Calculated properties

| Crystal | Space group | Method | Result |
|---|---|---|---|
| trigonal ytterbium iodide YbI2 | P-3m1 | r2SCAN+rVV10 | rms displacement along one axis at 0 K (Yb) 0.042 Å; rms displacement along one axis at 0 K (I) 0.046 Å |
| hexagonal Co-Ru compound Co3Ru | P-6m2 | r2SCAN meta-GGA | isochoric specific heat at 298 K 0.334 J/(g K) |